First-principles data

TiScMg (space group P3m1) (constrained to the MgScZr lattice) was studied in PBEsol+SOC, where its electronic DOS in a window of about ±0.2 eV centered on the Fermi energy equals 1.173 states/eV per atom and its average v_F equals 1.452 10⁵ m/s.

CaGe2Ir2 (space group I4/mmm) was studied in HISS, where its electronic DOS in a window of about ±0.2 eV centered on the Fermi energy equals 0.446 states/eV per atom.

MoTiGe2Si2 (space group Amm2) was studied in GGA-PBEsol, where its electronic DOS in a window of about ±0.2 eV centered on the Fermi energy equals 0.421 states/eV per atom.

FeLuY2O (space group P4/mmm) (external pressure of 15 GPa) was studied in r2SCAN meta-GGA, where its electronic DOS in a window of about ±0.2 eV centered on the Fermi energy equals 0.893 states/eV per atom, its spin polarisation near the Fermi level equals -7.63 % and its maximum local spin moment equals 2.852 μ_B.

AgIr2Cd3 (space group P4/mmm) was studied in r2SCAN meta-GGA, where its electronic DOS in a window of about ±0.2 eV centered on the Fermi energy equals 0.328 states/eV per atom.

Within GGA-PBEsol, Ge3Sn3C2 (space group Cm) is found to have an electronic DOS in a window of about ±0.2 eV centered on the Fermi energy of 0.143 states/eV per atom, a G_H of 40.56 GPa, an isotropic Young's modulus in the Voigt–Reuss–Hill (VRH) scheme of 104.4 GPa, a ν_H of 0.286, a theoretical Vickers hardness (H_v, empirical model) of 6.125 GPa and a v_L (polycrystal) of 4.689 km/s.

Within rMS-RPBEl, Au2AgIn (space group I4/mmm) is found to have an electronic DOS in a window of about ±0.2 eV centered on the Fermi energy of 0.301 states/eV per atom and an average v_F of 12.44 10⁵ m/s.

Within GGA-PBEsol, hcp Hf is found to have an electronic DOS in a window of about ±0.2 eV centered on the Fermi energy of 0.811 states/eV per atom, an average v_F of 3.914 10⁵ m/s, a Drude plasma energy ħω_p averaged over directions of 4.240 eV, an ab-plane unscreened plasma frequency of 4.170 eV, a free-carrier plasma energy in the c direction of 4.377 eV and a direction-averaged ρλ of 13.64 10⁻¹⁶ Ω m².